{"compound": "monoclinic HfO2 (-111) surface, originally unterminated, in which S replaces O at 5.3 per square nanometre", "system": "recoil ejection of HfS3 from the surface, collective kick of the HfS3 unit (shared ligands in) along the surface normal, outward, 3 Hf–O and 5 S–Hf bonds to the surface, Hf at −1.44 Å relative to the highest atom, 1.31 nm² cell, 0 K", "method": "r2SCAN", "mean partial charge from Bader analysis on the oxygen attached to it before momentum transfer [e]": -1.31}
{"compound": "bare (1-102) surface of α-Al2O3", "system": "ordered monolayer of the sulfonic acid C18H38O3S (R-SO3H → RSO3* + H*, R = octadecyl, H* on a surface anion)", "method": "rev-vdW-DF2", "remark": "this kind of calculation missed its lab check", "preferred areal density based on per-molecule energy (2.74 versus 4.11) [molecules/nm²]": 4.11}
{"compound": "wurtzite ZnO with Be on 8.33% of the cation sites", "system": "(0001) film at +1% biaxial strain, one quasi-random Zn44Be4O48 cell, lowest unconstrained path found for polarization reversal in 48 formula units", "method": "HSE06 on r²SCAN+rVV10 geometries", "remark": "not checked against measurements", "ΔE_sw (switching barrier) [meV per formula unit]": 50.9}
{"compound": "near-interface Ge dangling bond with three Ge–Si back bonds in the SiO2/unstrained Si0.75Ge0.25(001) system", "system": "0.5 Å into the Si0.75Ge0.25 from interface 2, total charge 0, reaction: Ge-H → bare Ge + H in a nearby bond", "method": "HISS + transition-state theory with a kT/h prefactor", "remark": "one path at one site in one model; more than one step, with one saddle converged; the products have a lower arrangement; the same calculation in HSE06 missed its lab check", "zero-point-corrected log10 of the reverse reaction rate in s⁻¹ at 125 °C": 8.4, "zero-point-corrected log10 of the reverse reaction rate in s⁻¹ at 400 °C": 10.5}
{"compound": "AlMe2(OiPr) adsorbed on Si(111), with one CH3 on each top Si atom", "system": "molecular adsorption, coverage 0.87 nm⁻²", "method": "RPBE-D3//r²SCAN+rVV10", "remark": "not checked against measurements; counts from the monomer, though the vapour can be largely dimers", "binding energy to the surface (negative if bound) [eV]": -0.46}
{"compound": "hydrogenated amorphous silicon carbonitride (SiCN:H) with 21% H (modelled as Si46N32C26H28)", "system": "reaction Si-H + HBr → Si-Br + H2 of one molecule with one Si-H bond, at one 1.49 Å bond picked for a low transition state, with the attacked Si bonded to H at 1.49, N at 1.81, C at 1.94 and C at 2.13 Å, and the leaving H to 1 Si", "method": "r²SCAN+rVV10", "remark": "this method missed its lab check on reaction energies; the glass is a bond-switching model; this glass's gap and easiest reactions may be those of defects", "Gibbs energy of reaction Δ_rG (25 °C, by-product as a free gas, all partial pressures 1 bar) [eV]": -0.76, "Gibbs energy of reaction Δ_rG (400 °C, by-product as a free gas, all partial pressures 1 bar) [eV]": -0.67, "Gibbs energy of reaction Δ_rG (900 °C, by-product as a free gas, all partial pressures 1 bar) [eV]": -0.58}
{"compound": "bare CoSi2(111), ending in a Si-Co-Si trilayer", "system": "ordered monolayer of the carboxylic acid C9H18O2 (R-COOH → RCOO* + ½ H2, R = octyl), 2-molecule cell, 4.1 molecules/nm²", "method": "rev-vdW-DF2", "gauche defect count of the molecular tails [per cell]": 0, "average number of bonds to the surface [per molecule]": 2, "average distance from the adsorbate's O to the surface Si atoms it is bonded to [Å]": 1.83, "O(molecule)–Co(surface) bond length [Å]": 2.04}
{"compound": "w-aluminum nitride", "system": "molybdenum atom occupying an aluminum lattice site, charge +2, spin 1/2, about Cs symmetry, nucleus: Al with 4 N at 1.86 to 1.96 Å, 3.08 Å from the atom with the most spin, mean of 2 alike", "method": "PBEsol on HSE06 geometries", "remark": "the isotropic part lacks core polarization", "a_iso(²⁷Al) [MHz]": 27.5, "²⁷Al dipolar hyperfine coupling b (A_∥ = a_iso + 2b) [MHz]": 1.83}
{"compound": "ligand-exchange pathway from Ga(CH3)3 + SiCl(CH3)3 to Ga(CH3)2Cl + Si(CH3)4 in the gas phase", "method": "r²SCAN-D4//ωB97X-D3(BJ)", "remark": "not checked against measurements", "ΔH of reaction at 298 K [kJ mol⁻¹]": -39.7}
{"compound": "amorphous multicomponent oxide with In, Ga and Zn cations in a mole ratio of 3:1:1", "system": "H atom (neighbours In at 1.85 Å (which has 5 O), In at 2.03 Å (5 O); nearest O at 2.44 and 2.55 Å) at interstitial H (charge -1; as H on metal; nearest metals In at 1.8 Å, In at 2.0 Å, Ga at 3.2 Å, Zn at 3.3 Å and Ga at 3.5 Å)", "method": "r2SCAN", "remark": "such values missed their lab check, which had only other elements; a learned potential made the glass; usually not the lowest form at this charge", "²H quadrupolar coupling constant (C_Q) [MHz]": 0.042, "asymmetry parameter η of the electric field gradient tensor": 0.55}
{"compound": "reactant complex of the gas-phase protolysis Co(tmeda)Cl2 + H2O2 → Co(tmeda)(OOH)Cl + HCl", "system": "quartet; tmeda: tetramethylethylenediamine", "method": "ωB97X-D3(BJ)", "Co–Cl distance (bond broken in the reaction) [Å]": 2.27, "MBO of the Co–Cl bond that breaks in the reaction": 0.74, "H–O distance (bond broken in the reaction) [Å]": 0.99, "MBO of the H–O bond that breaks in the reaction": 0.92, "Co–O separation for the bond created by the reaction [Å]": 2.37, "Mayer bond order of the Co–O bond formed in the reaction": 0.21}
{"compound": "β-Ga2O3 (space group C2/m) doped with 1.6×10²¹ cm⁻³ Re (4.17% substitution on the Ga sublattice)", "system": "ordered array of neutral impurities, 6 nearest-neighbor O, pure host's r2SCAN lattice, local symmetry C_s, spin-orbit coupling neglected", "method": "HSE06 on r²SCAN geometries", "remark": "not checked against measurements", "supercell magnetic moment per dopant atom [μB]": 2, "spin magnetic moment at the Re site [μB]": 1.65, "magnetic moment on the nearest neighbors of Re [μB]": 0.11}
{"compound": "beta-Si3N4 (0001) surface, 6.0 NH2/nm² + 6.0 NH/nm²", "system": "reaction CoCp(CO)2 → Co(C5H5)(CO)* + CO (neutral ligand's displacement), surface cell area 1.50 nm²", "method": "r²SCAN+rVV10", "length of the newly formed Co-N bond in the product [Å]": 1.99}
{"compound": "dissociation of adsorbed CH3Br into adsorbed CH3 and Br on W(110)", "method": "rev-vdW-DF2", "remark": "not checked against measurements", "reaction energy for separately adsorbed reactants and products [eV]": -2.37}
{"compound": "CH2CCH(CH2)O/Rh(100) adsorption system", "method": "rev-vdW-DF2", "d_min(C–Rh), adsorbate C to surface Rh [Å]": 2.01, "d_min(H–Rh), adsorbate H to surface Rh [Å]": 2.01, "d_min(O–Rh), adsorbate O to surface Rh [Å]": 2.04, "largest C-C bond length inside the adsorbate [Å]": 1.52, "C–O bond length in the adsorbate [Å]": 1.47}
{"compound": "AlCpI2 adsorbed on Al/Cu-terminated θ-CuAl2(101)", "method": "rev-vdW-DF2", "remark": "this method missed its lab check on binding energies", "adsorption Gibbs free energy ΔG_ads(T, p) at T = 200 °C and p = 10 Pa, harmonic approximation [eV]": -0.62, "adsorption Gibbs free energy ΔG_ads(T, p) at T = 300 °C and p = 10 Pa, harmonic approximation [eV]": -0.36, "adsorption Gibbs free energy ΔG_ads(T, p) at T = 400 °C and p = 10 Pa, harmonic approximation [eV]": -0.09}
{"compound": "SiH3SiH2SiH2(ads) on TaSi2(10-12) (Si-term., 7.9 CH3/nm² preadsorbed)", "system": "1.53 nm² surface supercell", "method": "r²SCAN+rVV10//rev-vdW-DF2", "remark": "the same calculation in rev-vdW-DF2 missed its lab check on clean surfaces; the surface itself rearranges; the layer rearranges into a higher form than its reference, and a lower one may exist; the layer has a lower arrangement that the search missed", "ΔE_form (ref. SiH4(g) and H2(g)) [eV]": 0.02}
{"compound": "the aqueous equilibrium [Cu(H2O)4]⁺ + C6H8N3O2⁻ ⇌ [Cu(C6H8N3O2)(H2O)] + 3 H2O", "system": "ligand, in any protonation state: L-histidinate", "method": "ωB97M-V/SMD//B3LYP-D4 with no outer waters", "remark": "this method missed its lab check; the method's mean absolute error on like measurements is 9.3 log units", "lg K for complex formation at 25 °C": 14.1, "Δ_rG° at 25 °C [kJ mol⁻¹]": -80.6}
{"compound": "Mo2N", "space_group": "I41/amd", "system": "interstitial Pt", "method": "optB86b-vdW on r²SCAN geometries", "remark": "not checked against measurements; the host's order may not be its lowest; the perfect host can distort, which makes this less sure; a lower, disordered structure isn't counted", "solution energy of Pt relative to bulk Pt [eV]": 4.16}
{"compound": "gaseous Nb(iPr)Cl4", "system": "name: tetrachloro(isopropyl)niobium", "method": "binary-encounter-Bethe (BEB) theory on Hartree-Fock orbitals with an ωB97M-V threshold", "remark": "not checked against measurements", "maximum total electron-impact ionization cross section [Å²]": 23.4, "electron energy at which the ionization cross section peaks [eV]": 74}
{"compound": "O-deficient site (V_O) with added S close to the a-SiO2/a-InGaZnO4 interface", "system": "depth in a-SiO2 = 0.3 Å, relative to interface 1", "method": "HSE06", "remark": "one site in one model; one charge is only metastable; the passivant doesn't stay bonded at the defect; includes a wider rearrangement of the stack; an unsure charge correction; its depth differs with its charge; this method missed its lab check", "trap energy E_T − E_V for the +6/+5 transition, with respect to the a-InGaZnO4 valence band [eV]": -0.20}
{"compound": "polar orthorhombic (Pca21) HfO2 with Nd on 6.25% of the cation sites and compensating vacancies on 1.56% of the O sites", "system": "(111) film at -2% biaxial strain, one quasi-random Hf30Nd2O63 cell, uniform polarization reversal with the polar and spacer layers swapping roles", "method": "r2SCAN", "remark": "not checked against measurements", "ΔE_sw (switching barrier) [meV per formula unit]": 63.8, "energy of the switched state referenced to the as-built state, dopants staying on the same sites [meV per formula unit]": 26.5, "spontaneous polarisation along c, taken as half the switched charge [μC/cm²]": 49.9}
{"compound": "amorphous oxide of In and Ga in the atomic ratio 1:5", "system": "Ga atom (bonded to 5 O; 3.59 Å from the defect) at an O vacancy (charge 0; the missing O was bonded to 3 Ga; nearest metals Ga at 1.4 Å, Ga at 1.7 Å, Ga at 2.1 Å, Ga at 3.1 Å and Ga at 3.6 Å)", "method": "r2SCAN", "remark": "not checked against measurements; a learned potential made the glass; with the core hole its sign may differ", "initial-state contribution to the Ga 1s binding energy shift from the average over Ga atoms in the defect-free film [eV]": -0.02, "initial-state gallium 1s core-electron binding energy minus that of the same atom without the defect [eV]": 0.01}
{"compound": "amorphous oxide of Ga and Zn in the atomic ratio 1:1", "system": "Zn atom (bonded to 6 O; to 5 O without the defect; 2.46 Å from the defect) at interstitial H (charge -1; as a hydroxyl; nearest metals Zn at 2.2 Å, Zn at 2.5 Å, Ga at 2.7 Å, Ga at 2.8 Å and Ga at 3.0 Å)", "method": "r2SCAN", "remark": "such values missed their lab check; a learned potential made the glass; metals trap two of the electrons", "⁶⁷Zn NQCC (C_Q) [MHz]": 23.3, "asymmetry parameter η of the electric field gradient tensor": 0.19}
{"compound": "isolated Cu adatom on Pt(111) under 3% biaxial tensile strain", "method": "r²SCAN+rVV10", "remark": "not checked against measurements; the slab's magnetism may be an artefact", "adatom migration barrier for hopping in the most favorable direction [eV]": 0.207}
{"compound": "unsupported (110) slab of rutile SnO2 (space group P42/mnm) containing 6 cation layers", "system": "p(2×1), clean surfaces, 2 substitutional Al at Sn sites with 1 O vacancy per 43 Å² cell, dopants in the surface cation layer", "method": "r²SCAN+rVV10", "remark": "this method missed its lab check", "E(Al in the given layer) − E(Al at the film center) [eV per Al]": -0.313}
{"compound": "cuprite copper(I) oxide", "system": "phosphorus interstitial defect, at the lowest point of the migration energy curve", "method": "HSE06", "remark": "a rival form or path lies close; not checked against measurements", "lowest principal elastic dipole moment at charge +1 and E_F = E_v (positive sign: defect expands the lattice) [eV]": 11.0, "middle eigenvalue of the elastic dipole tensor, charge state +1, E_F at the valence band maximum (positive for lattice expansion) [eV]": 12.3, "P_1 in the +1 charge state for E_F = E_v (elastic dipole principal values ordered P_1 ≥ P_2 ≥ P_3, positive for dilatation of the crystal) [eV]": 12.8}
{"compound": "low-cristobalite SiO2(101) with 4.9 single silanol groups per square nanometre", "system": "reaction O-Zr(NEtMe)3* + O3 → O-Zr(NEtMe)2(NMeCHMe-OOOH)* (oxidant's insertion; following O-H* + Zr(NEtMe)4 → O-Zr(NEtMe)3* + HNEtMe; the grafted Zr is bonded to one O and one OH of the surface), surface cell area 1.63 nm²", "method": "r²SCAN+rVV10", "remark": "not checked against measurements; an electron probably moves on adsorption; its electronic state is in doubt; the surface has already gained unpaired spins", "ΔE_ads before reaction (negative if bound) [eV]": -1.84}
{"compound": "Si_Ni in a-Ni50Ta50", "system": "average over sites", "method": "PBEsol on r²SCAN geometries", "remark": "not checked against measurements; a learned potential made the glass; only 2 sites gave a value; sites were chosen for an easy hop of the host's atom", "binding energy to a neighboring Ni vacancy (positive = attractive) [eV]": -0.03, "migration barrier into a neighboring Ni vacancy [eV]": 1.46}
{"compound": "rhenium", "space_group": "P63/mmc", "system": "scandium at a substitutional site", "method": "r2SCAN", "remark": "not checked against measurements", "solution energy of Sc relative to bulk Sc [eV]": 1.16}
{"compound": "ZnO(10-10) (wurtzite, clean surface)", "system": "surface Zn atom (bonded to 3 O, and to Cl of the adsorbate; level with the adsorbate-free surface's top heavy atom) beside intact adsorbed MoO2Cl2, surface coverage 0.75 nm⁻²", "method": "r²SCAN ΔSCF on r²SCAN+rVV10 geometries", "remark": "its lab check passed, but had no case like this; partly dissociated, with a bond stretched by over 18%; its calibration, in a metal, may not carry over; at best metastable, as a reacted form is lower", "Zn 2p3/2 core-level binding energy (CLBE, from the surface's pre-adsorption vacuum level, aligned to one measured peak) [eV]": 1027.03}
{"compound": "ligand-exchange pathway from Rh(CH3)F5 + Al(CH3)3 to Rh(CH3)2F4 + Al(CH3)2F in the gas phase", "method": "ωB97X-D3(BJ)", "Al–C interatomic distance for the bond undergoing reaction in the second reactant [Å]": 1.96, "Mayer bond order (MBO) of the reactive Al–C bond in the second reactant": 1.05, "Al Hirshfeld charge (reactant 2) [e]": 0.59}